Computed values

When Cu$_4$Au$_5$ [I4/mmm, tetragonal] is calculated with DFT (r2SCAN), the shear modulus G is 28.6 GPa, the Young's modulus is 80.8 GPa, the Poisson coefficient is 0.41, the crystal density is 15.3 g/cm^3, the bulk modulus is 156 GPa and the universal elastic anisotropy (A$_U$) is 2.1.
When Ca$_2$PdSi$_3$ [P6/mmm, hexagonal] is calculated with DFT (r2SCAN), the shear modulus G is 50.9 GPa, the Young's modulus is 125 GPa, the Poisson coefficient is 0.23, the crystal density is 3.64 g/cm^3, the bulk modulus is 70.0 GPa and the universal elastic anisotropy (A$_U$) is 0.69.
When MgPdZn [Cmcm, orthorhombic] is calculated with DFT (r2SCAN), the shear modulus G is 41.1 GPa, the Young's modulus is 109 GPa, the Poisson coefficient is 0.32, the crystal density is 7.13 g/cm^3, the bulk modulus is 101 GPa and the universal elastic anisotropy (A$_U$) is 2.8.
When Sc$_4$AgInGa$_2$ [R$\bar{3}$m, rhombohedral] is calculated with DFT (r2SCAN), the shear modulus G is 32.5 GPa, the Young's modulus is 86.2 GPa, the Poisson coefficient is 0.33, the crystal density is 5.63 g/cm^3, the bulk modulus is 82.1 GPa and the universal elastic anisotropy (A$_U$) is 4.2.
When SrCa2YS4 [P2/m] is calculated with DFT (r2SCAN), the shear modulus G is 45.2 GPa, the Young's modulus is 111 GPa, the Poisson coefficient is 0.22, the crystal density is 3.41 g/cm^3, the bulk modulus is 67.0 GPa and the universal elastic anisotropy (A$_U$) is 0.55.
We ran DFT (r2SCAN) on Hf$_2$ZrAs$_2$ [P4/mbm, tetragonal] and found that its shear modulus G is 74.7 GPa, its Young's modulus is 190 GPa, its Poisson coefficient is 0.27, its crystal density is 10.5 g/cm^3, its bulk modulus is 140 GPa and its universal elastic anisotropy (A$_U$) is 0.26.
We ran DFT (r2SCAN) on MnGa$_2$Se$_2$S$_2$ [C2, monoclinic] and found that its shear modulus G is 23.0 GPa, its Young's modulus is 58.3 GPa, its Poisson coefficient is 0.27, its crystal density is 4.20 g/cm^3, its bulk modulus is 41.9 GPa and its universal elastic anisotropy (A$_U$) is 1.0.
Measurements on LaAs2 (high-temperature LaAs2 type (above 750 C), C2/c) find a density of 6.389 g/cm³ (B2/b setting, gamma = 135.16 deg, X-ray diffraction). When LaAs$_2$ [P2$_1$/c, monoclinic] is calculated with r²SCAN+rVV10, the shear modulus G is 41.8 GPa, the Young's modulus is 104 GPa, the Poisson coefficient is 0.25, the crystal density is 6.37 g/cm^3, the bulk modulus is 67.9 GPa and the universal elastic anisotropy (A$_U$) is 0.27.
When La$_2$BiAs$_3$ [Imm2, orthorhombic] is calculated with r²SCAN+rVV10, the shear modulus G is 35.1 GPa, the Young's modulus is 89.2 GPa, the Poisson coefficient is 0.27, the crystal density is 6.79 g/cm^3, the bulk modulus is 64.4 GPa and the universal elastic anisotropy (A$_U$) is 1.2.
When Rb$_2$BaPt$_2$(CN)$_8$ [P4/mmm, tetragonal] is calculated with DFT (r2SCAN), the shear modulus G is 8.3 GPa, the Young's modulus is 22.3 GPa, the Poisson coefficient is 0.34, the crystal density is 3.53 g/cm^3, the bulk modulus is 19.7 GPa and the universal elastic anisotropy (A$_U$) is 2.8.
When LaCo2Sb2 [P4/nmm] is calculated with DFT (r2SCAN), the shear modulus G is 49.3 GPa, the Young's modulus is 128 GPa, the Poisson coefficient is 0.30, the crystal density is 8.34 g/cm^3, the bulk modulus is 107 GPa and the universal elastic anisotropy (A$_U$) is 0.04.
We ran DFT (r2SCAN) on AgAu$_2$Sn$_4$ [C2/m, monoclinic] and found that its shear modulus G is 17.1 GPa, its Young's modulus is 47.0 GPa, its Poisson coefficient is 0.37, its crystal density is 9.57 g/cm^3, its bulk modulus is 61.3 GPa and its universal elastic anisotropy (A$_U$) is 3.4.